Crystal  Case  Functional  Remark  Fermi level position above the Si0.5Ge0.5 VBM where the stable charge state changes between +1 and -1 [eV]
interstitial H near the interface of SiO2 on relaxed Si0.5Ge0.5(001)  1.0 Å into amorphous SiO2 from interface 2, bonded to 1 Ge + 1 Si at charge +1 and to 1 Si at charge -1  TASK  one site in one model; the same calculation in HSE06 missed its lab check  0.41